* BaCa17Ga18S27Se18 (P3m1): vdW-DF-cx density ρ 3.70 g/cc, energy relative to competing phases 51 meV per atom
* pyrite-type CdSe2: r²SCAN density ρ 6.03 g/cc, energy relative to competing phases 44 meV per atom, cohesion energy 2.51 eV atom⁻¹
* Sc6Pt5Ge (P2/m): r²SCAN density ρ 10.20 g/cc, energy relative to competing phases 56 meV per atom, cohesion energy 5.91 eV atom⁻¹, Fermi-level density of states 0.49 per eV per atom
* rocksalt CNb, non-spin-polarized: r²SCAN+rVV10 density ρ 7.77 g/cc, cohesion energy 7.89 eV atom⁻¹, Fermi-level density of states 0.348 per eV per atom; vs measured: CNb (B1, Fm-3m): cohesive energy = 1570 kJ/mol; CNb (Fm-3m): density = 7.7 g/cm³
* C6H12O (Pc): r²SCAN+rVV10 density ρ 1.18 g/cc, energy relative to competing phases 66 meV per atom, cohesion energy 4.33 eV atom⁻¹
* N-melilite (N4O3Si3Y2): r²SCAN density ρ 4.30 g/cc, energy relative to competing phases 26 meV per atom, cohesion energy 6.50 eV atom⁻¹
* WC-type CMo: r²SCAN+rVV10 density ρ 8.71 g/cc, energy relative to competing phases -79 meV per atom, cohesion energy 7.04 eV atom⁻¹, Fermi-level density of states 0.19 per eV per atom; vs measured: density = 8.774 g/cm³ (WC type, 298 K, theoretical, from lattice constants)
* Cu2MgS4Sn (I-42m): r²SCAN+rVV10 density ρ 4.06 g/cc, energy relative to competing phases 29 meV per atom, cohesion energy 3.96 eV atom⁻¹
* Ge6ScV6 (P6/mmm): r²SCAN density ρ 6.70 g/cc, energy relative to competing phases 3 meV per atom, cohesion energy 4.72 eV atom⁻¹, Fermi-level density of states 0.23 per eV per atom
* Ca4Ge7HfO28Zr4 (P1), non-spin-polarized: r²SCAN density ρ 4.59 g/cc, cohesion energy 6.07 eV atom⁻¹
* Nb2S4Se2W (Cm): rev-vdW-DF2 density ρ 6.16 g/cc, energy relative to competing phases 34 meV per atom, Fermi-level density of states 0.64 per eV per atom
* CdHf2Rh3 (P-3m1): r²SCAN density ρ 12.92 g/cc, energy relative to competing phases -2 meV per atom, cohesion energy 5.86 eV atom⁻¹, Fermi-level density of states 0.70 per eV per atom
* Ba4Cu2Si21 (Ama2): r²SCAN density ρ 3.80 g/cc, energy relative to competing phases -5 meV per atom, cohesion energy 4.46 eV atom⁻¹, Fermi-level density of states 0.17 per eV per atom
* TiCuAl (Imma): PBEsol density ρ 5.39 g/cc, energy relative to competing phases 29 meV per atom, Fermi-level density of states 0.78 per eV per atom
* Al2BaSe4 (Cccm): r²SCAN density ρ 4.11 g/cc, energy relative to competing phases -64 meV per atom, cohesion energy 4.29 eV atom⁻¹; vs measured: Al2BaSe4 (P4/nnc): density = 4.18 g/cm³ (directly measured density)
* As3GeInZn (I-42d): r²SCAN density ρ 5.41 g/cc, energy relative to competing phases 27 meV per atom, cohesion energy 2.97 eV atom⁻¹
* Ir4Ni3Ta (I4/mmm): r²SCAN density ρ 17.56 g/cc, energy relative to competing phases 139 meV per atom, cohesion energy 6.54 eV atom⁻¹, Fermi-level density of states 0.96 per eV per atom
* AgCdCuGeSe4 (I-4): r²SCAN+rVV10 density ρ 5.74 g/cc, energy relative to competing phases 4 meV per atom
* N2SiZr3 (P63/mmc): r²SCAN density ρ 6.39 g/cc, energy relative to competing phases 157 meV per atom, cohesion energy 6.68 eV atom⁻¹, Fermi-level density of states 0.30 per eV per atom
* Na6GaAs3 (P-1): r²SCAN+rVV10 density ρ 2.99 g/cc, energy relative to competing phases -28 meV per atom, cohesion energy 2.48 eV atom⁻¹
* Al2Ca4MgO14Si3 (P1): r²SCAN density ρ 3.00 g/cc, energy relative to competing phases 36 meV per atom, cohesion energy 6.21 eV atom⁻¹; vs measured: Al2Ca4MgO14Si3 (melilite, P-421m): density = 2.95 g/cm³
* AsSc2Se (R-3m): r²SCAN density ρ 4.94 g/cc, energy relative to competing phases 6 meV per atom, cohesion energy 5.12 eV atom⁻¹, Fermi-level density of states 0.42 per eV per atom
* PbSnTe2 (P4/mmm): r²SCAN density ρ 7.15 g/cc, energy relative to competing phases 6 meV per atom, cohesion energy 3.02 eV atom⁻¹
* Co4Ga5Mn (P4/mmm): r²SCAN density ρ 8.79 g/cc, energy relative to competing phases 33 meV per atom, cohesion energy 3.81 eV atom⁻¹, Fermi-level density of states 0.36 per eV per atom